r2SCAN-D4//ωB97X-D3(BJ) gives the I⁻ + PI₂⁺ ion-pair channel of gas-phase PI₃ under electron impact (remark: not checked against measurements) a thermochemical threshold at 0 K of 6.92 eV.
LC-ωPBE-D3(BJ)/SMD//B3LYP-D4 gives HF₂⁻ attack on a Si(OH)F₂-OSiH₃ cluster representing SiO₂ with Si–O bond rupture in aqueous medium (3 further explicit waters, etchant at 1 mol/L, associative path) (remark: this method missed its lab check) a Gibbs free energy of the fourth transition state (Si-O bond cleavage) relative to the separated reactants at 25 °C of 14.2 kJ mol⁻¹ and a G(product complex) − G(separated reactants) at 25 °C of -7.6 kJ mol⁻¹.
HSE06 on r2SCAN geometries predicts that a Zn atom (neighbours O at 1.90, 1.99 and 1.99 Å; nearest metal Zn at 2.65 Å; 1.78 Å from the defect) at an O vacancy (charge +1; the missing O was bonded to 1 Ga and 3 Zn; nearest metals Zn at 1.8 Å, Zn at 1.9 Å, Zn at 2.6 Å, Ga at 3.0 Å and In at 3.4 Å) in amorphous InGaZnO₄ (remark: not checked against measurements; a learned potential made the glass; the isotropic part lacks core polarization; this form is never the stable one in HSE06) has a ⁶⁷Zn isotropic hf coupling of 229 MHz, a ⁶⁷Zn HFC tensor principal value of least magnitude of 218 MHz, a ⁶⁷Zn hyperfine coupling Ayy (intermediate-magnitude principal value) of 222 MHz and a ⁶⁷Zn hyperfine coupling Azz (largest-magnitude principal value) of 248 MHz.
scalar-relativistic ωB97M-V gives an isolated system of one neutral krypton atom and one neutral iridium atom (lowest electronic state found, spin-unrestricted) (remark: unlike r2SCAN's) a difference between the numbers of majority- and minority-spin electrons at 0.35 Å of 1 and a difference between the numbers of majority- and minority-spin electrons at 2.4 Å of 1.
HSE06 on r2SCAN+rVV10 geometries predicts that non-polar orthorhombic (Pbcn) HfO2 with Ba on 3.12% of the cation sites and compensating vacancies on 1.56% of the O sites (clamped to the polar phase's (111) plane at +3% biaxial strain, in its own lowest orientation, one quasi-random Hf31BaO63 cell) (remark: not checked against measurements) has a theoretical bandgap (counting any defect levels) of 5.77 eV.
r2SCAN+rVV10 predicts that a rearranged configuration of F-bearing a-SiO₂ after HF adsorption at 5.5 molecules/nm² (1.45 nm² cell) (remark: a rebuilt layer, which a real surface needn't reach; one patch of a glass that a learned potential made) has an average Bader atomic charge before the modification, for lifted surface O bonded to 2 of the added H of -1.68 e and a mean Bader charge after the modification, lifted surface O bonded to 2 H of the added atoms of -1.19 e.
r2SCAN+rVV10 gives MeOH adsorbed on Si(110), with one H on each top Si atom (coverage 0.80 per nm², intact) an E_def,surf of 0.01 eV, an E(adsorbate in adsorbed geometry) − E(relaxed free adsorbate) of 0.00 eV, an adsorbate-surface interaction energy relative to the deformed fragments of -0.24 eV, a non-local van der Waals contribution to the adsorption energy of -0.11 eV, a change in vibrational zero-point energy (ZPE) due to adsorption of 0.02 eV and a maximum adsorbate vibrational wavenumber (harmonic approximation) of 3792 cm⁻¹.
CCSD(T)//ωB97X-D3(BJ) predicts that the Br⁻ + SeH⁺ ion-pair channel of gas-phase SeHBr under electron impact (remark: not checked against measurements) has a thermochemical threshold at 0 K of 8.52 eV.